Simulation summary

| Crystal | Space group | Functional | Volume [Å³/atom] |
|---|---|---|---|
| AuSSc4Se2 | P2/m, monoclinic | r²SCAN | 20.2 |
| As2CaRh5 | Immm, orthorhombic | r²SCAN | 16.3 |
| BrCl5Zr2 | Amm2, orthorhombic | r²SCAN+rVV10 | 27.2 |
| Al5Ni4Y2 | Fmmm, orthorhombic | r²SCAN | 16.2 |
| BBa2Pt6Sb | R-3m, rhombohedral | r²SCAN | 20.5 |
| BaGa2Zn2 | P4/nmm, tetragonal | r²SCAN | 21.9 |
| InLaO6Te | P312, trigonal | r²SCAN | 14.4 |
| Mo8TaW3 | Cmmm, orthorhombic | r²SCAN | 15.9 |
| InRu3Ta2 | P4/mmm, tetragonal | r²SCAN | 16.0 |
| F2SnV | C2/m, monoclinic | r²SCAN+U+rVV10 | 18.8 |
| AlZn | P4/nmm, tetragonal | r²SCAN | 15.2 |
| Ir3La7 | P63mc, hexagonal | r²SCAN | 29.6 |